Simulation summary

According to r²SCAN, a Cl dopant on a C site in 4H-silicon carbide (h configuration on the C sublattice, M(q = +3) = 0 μ_B, M(q = +2) = 1 μ_B, with the q = +3 state metastable) (remark: such energies were too low in their lab check) has a vertical emission energy for radiative electron capture at charge state +3 of 0.95 eV, a vertical photoionization energy for electron emission from charge state +2 of 1.90 eV, a vertical transition energy for radiative hole capture, initial charge state +2 of 0.71 eV and a vertical photoionisation energy for hole release from charge state +3 of 1.66 eV.

At the B3LYP-D4/C-PCM level, TS2 (Si–N bond cleavage, SiCN model cluster Si(NH₂)₃-N(CH₃)SiH₃, aqueous F⁻ etchant) (3 further explicit waters, etchant at 1 mol/L, associative path; at this point: H transfer) shows a d(Si–N) for the bond to the leaving group of 1.985 Å and an imaginary frequency magnitude of 981 cm^-1.

At the HSE06 on r²SCAN geometries level, 1/2[11̄0](111) slip in cubic ZnTe (zinc telluride) (space group F4̄3m) (shuffle plane, n-type with a carrier density of 2×10²⁰ cm⁻³) (remark: not checked against measurements) shows an unstable SFE with out-of-plane relaxation only of 697 mJ/m².

At the scalar-relativistic r²SCAN level, a pair of neutral F and Br atoms in vacuum (lowest state identified, spin-unrestricted SCF) shows a spin-squared expectation value ⟨S²⟩ at 1.6 Å of 0.00.